First-principles data

Q: What does DFT-HSE06 give for the Ca_Zr-Si_Zr complex in monoclinic ZrO₂ (charge -1, spin 1/2, about C1 symmetry, nucleus: Zr with 7 O at 2.07 to 2.28 Å, 2.18 Å from the atom with the most spin) (remark: this charge is never the stable one; the isotropic part lacks core polarization)?
A: The ⁹¹Zr dipolar hyperfine term T (A∥ = a_iso + 2T) is -1.91 MHz.

Task: estimate the r2SCAN on HSE06 geometries result for N on O's site in ZrSiO4 (space group I41/amd) (charge +2, spin 1/2, about C1 symmetry, nucleus: Zr with 8 O at 2.04 to 2.53 Å, 3.43 Å from the atom with the most spin) (remark: a lower, rearranged state exists; the isotropic part lacks core polarization; in a test radical the isotropic part was over 25% off the all-electron value).
Answer: ⁹¹Zr dipolar hyperfine term T (A∥ = a_iso + 2T) -1.19 MHz

Q: What does r2SCAN on HSE06 geometries give for the Si_Hf-Si_Hf complex in HfZrO₄ (space group Pc, no. 7) (polar orthorhombic phase, Hf and Zr in alternate (001) planes, charge +1, spin 1/2, about C1 symmetry, nucleus: Zr with 7 O at 2.05 to 2.66 Å, 2.66 Å from the atom with the most spin) (remark: a lower, rearranged state exists; the isotropic part lacks core polarization; in a test radical the isotropic part was over 25% off the all-electron value)?
A: The ⁹¹Zr dipolar hyperfine term T (A∥ = a_iso + 2T) is 0.24 MHz.